Computed values

With rev-vdW-DF2, we obtain for Sn2SeI2 (space group R-3m, #166) a computed difference between the minimum direct gap and the fundamental band gap of the freestanding monolayer of 0.00 eV, a single-layer E_vac − E_VBM (E_vac − EF for a metal) of 5.56 eV, a vacuum level offset ΔE_vac between the two sides of an isolated layer of 0.00 eV, a computed Eg(monolayer) − Eg(bulk) of 0.38 eV and an isolated-layer net areal moment density m/A of 0 μB per nm².

Calculations on ThNI (space group P4/nmm, #129) with r²SCAN+D4 yield a computed difference between the minimum direct gap and the fundamental band gap of the freestanding monolayer of 0.08 eV, a single-layer E_vac − E_VBM (E_vac − EF for a metal) of 6.19 eV, a vacuum level offset ΔE_vac between the two sides of an isolated layer of 0.00 eV, a computed Eg(monolayer) − Eg(bulk) of 0.05 eV and an isolated-layer net areal moment density m/A of 0 μB per nm².